DFT results

Formula, Symmetry, System, Theory, Remark, Result
Co2NiAl2, R3m, -, r2SCAN, -, lattice parameter along the a axis 3.988 Å; c-axis lattice parameter 12.68 Å; ρ 6.576 g/cc; average nearest-neighbor distance 2.435 Å
ordered Ba0.5Ca0.5Se, P4/mmm, -, evGW0@r2SCAN, -, calculated band-gap energy 3.49 eV
CrGeN2, P6_3/mmc, -, PBEsol+SOC, -, density of states N(E) averaged over approximately EF ± 0.2 eV 0.344 states/eV per atom
Pt4ZnCuAl2, Cmmm, -, PBEsol, -, min. optical phonon freq. at Γ (imag. as negative) 17.22 1/cm
Ti3NbCN3, P4/mmm, using the Ti3HfCN3 cell parameters, r2SCAN, -, density of states N(E) averaged over approximately EF ± 0.2 eV 0.404 states/eV per atom
Cu2Al2SeS3, C2, -, optB88-vdW, -, calculated band-gap energy 1.39 eV
γ-indium monoselenide, R3m, "(0001) biaxial strain, ε = -1%", r2SCAN+D3(BJ), -, average volume per atom 29.2 Å3/atom
La2LuAlO6, R-3, -, PBEsol, -, "min. optical phonon freq. at Γ (imag. as negative) 54.43 1/cm; relative permittivity εr (electronic contribution, averaged over directions) 4.852; polarization-averaged long-wavelength refractive index 2.203; birefringence n∥ − n⊥ relative to the optic axis -0.098"
VPt2Ni2, C2/m, -, r2SCAN, -, min. optical phonon freq. at Γ (imag. as negative) 129.0 1/cm
Ga2MoWO8F2, P-4m2, [100] axis strained uniaxially by -1.6%, PBEsol, -, average volume per atom 13.1 Å3/atom
MgTiIrGa, F-43m, -, MACE-MPA-0 (machine-learned potential), -, incompressibility 173 GPa
Hf2Ti2N3, I4/mmm, -, MACE-MPA-0 (machine-learned potential), without LO-TO splitting, highest-frequency Γ mode without LO–TO splitting 607 1/cm